Calculated properties

Calculations on F_O in amorphous In-Ga-Zn-O (In:Ga:Zn = 3:1:2) (parent site O, CN = 3: Ga (1.80 Å), In (2.07 Å), In (2.24 Å)) with DFT-HSE06 (remark: a learned potential made the glass; not checked against measurements; one site in one model) yield a reaction energy for filling the oxygen vacancy with ½F2 (charge state 0 → +1, Fermi level at the CBM, negative if favorable) of -4.40 eV and a reaction energy for filling the oxygen vacancy with ½F2 (charge state +2 → +1, Fermi level at the CBM, negative if favorable) of -4.06 eV.

With PBE0-D3(BJ)/SMD//B3LYP-D4, we obtain for hydrolysis of the Ge–Si bond in the SiGe cluster model Ge(OH)3-SiH3 by H2O in aqueous solution (3 additional explicit water molecules, pure water, associative mechanism) (remark: this method missed its lab check; ωB97M-V's barriers for Ge and SiGe are far above those from measured etch rates) a largest free energy barrier at 25 °C measured from the reactants or any preceding minimum of 162.8 kJ/mol and a log10 k (Eyring, per bond, k in s⁻¹, 25 °C, pure water) of -15.7.

Calculations on the band of the symmetric Si-Cl stretch of Cl bonded to Si (mixed with the Ge-Si stretch of Si bonded to three Cl and Ge; skeletal bend at Si bonded to three Cl and Ge; one mode per cell) at the reacting site after the step SiCl2(g) + Cl* → SiCl3* (at a surface Ge atom next to Si) on Cl-covered Si(001)-2×1 (2.4 nm² cell) with r²SCAN+rVV10 (remark: not checked against measurements; this method's intensities are noisy on Si and Ge, and weak ones by twofold or more; the product may have lower forms) yield an infrared intensity I_⊥ (per cell, field perpendicular to the surface plane) of 19 km/mol.

With r²SCAN+rVV10, we obtain for α-In2Se3-like monolayer Ga2Se3 (under -2% biaxial strain, relaxed from a polar initial structure, fourfold-coordinated metal at the bottom and sixfold-coordinated metal on top) (remark: not checked against measurements) a VBM energy at 0.28 of the Γ→M path referenced to the vacuum level above of -6.192 eV and a M-point conduction-band minimum (CBM) measured from the upper-surface vacuum level of -4.815 eV.

Calculations on the gas-phase ion-pair formation e⁻ + InMe(NMe3) → In(NMe3)⁺ + CH3⁻ + e⁻ with ωB97M-V//ωB97X-D3(BJ) (remark: not checked against measurements) yield a thermochemical threshold at 0 K of 7.03 eV.

With r²SCAN+rVV10, we obtain for a pseudomorphic Pd film on Pt(100) a pseudomorphic strain of the layer relative to its own face-centred cubic (100) plane (positive when stretched) of 0.9 %.

Calculations on the reaction Si-CH3 + H2O → Si-OH + CH4 of one molecule with one Si-CH3 bond in amorphous SiC:H with a hydrogen content of 42 at.% (simulation cell Si40C44H60) (at one 1.89 Å bond picked for a low product, with the attacked Si bonded to 3 C and 1 Si, and the leaving C to 3 H and 1 Si at angles of 107°, 107° and 119° to the bond, with the molecule beside it, before it reacts) with r²SCAN+rVV10 (remark: the glass is a bond-switching model) yield a QTAIM charge of the attacked Si center of 2.10 e, a net atomic charge of the leaving C from Bader analysis of -0.66 e, a Bader charge on the O atom of the molecule of -1.27 e and a Bader charge on the transferred H atom of 0.60 e.

Calculations on AlCl3 adsorbed on a full inhibitor layer of (dimethylamino)trimethylsilane (bound by SiMe3(NMe2) + H* → SiC3H9* + C2H7N; 0.7 per nm²) on methylated amorphous SiO2 (a model of SiOCH), with 2.8 Si-CH3 and 1.4 OH per nm² (1.45 nm² cell) with transition-state theory on r²SCAN+rVV10 (remark: not checked against measurements; one patch of a glass that a learned potential made; the slab may have a lower form; with estimated vibrations) yield an Arrhenius E_a for molecular desorption at 250 °C of 1.15 eV, a log₁₀ of the Arrhenius prefactor for desorption of the intact molecule, in s⁻¹, at 250 °C of 18.0, a 150 °C rate constant for desorption as the intact molecule, as log10(k/s⁻¹) of 4.3, a 250 °C rate constant for desorption as the intact molecule, as log10(k/s⁻¹) of 7.0 and a 350 °C rate constant for desorption as the intact molecule, as log10(k/s⁻¹) of 8.7.